Calculated properties

Crystal	Space group	Functional	Result
lithium strontium silver telluride (LiSrAgTe2)	P3m1	r2SCAN+rVV10	Fröhlich polaron coupling constant αe of conduction-band electrons 0.64; large electron polaron binding energy 15.0 meV; hole Fröhlich coupling constant α 1.01; large-polaron binding energy Ep (holes) 23.7 meV; ε_static (polaron model input) 10.5; average LO phonon energy 23 meV
Rb2ZnPdF6	I4/m	r2SCAN+rVV10	Fröhlich polaron coupling constant αe of conduction-band electrons 8.19; hole Fröhlich coupling constant α 6.82; ε_static (polaron model input) 6.6; average LO phonon energy 36 meV
La2AlO3N	I4mm	DFT (r2SCAN)	Fröhlich polaron coupling constant αe of conduction-band electrons 1.52; large electron polaron binding energy 104.8 meV; hole Fröhlich coupling constant α 2.59; large-polaron binding energy Ep (holes) 182.5 meV; clamped-ion dielectric constant ε∞ for polaron modeling 5.42; ε_static (polaron model input) 32.1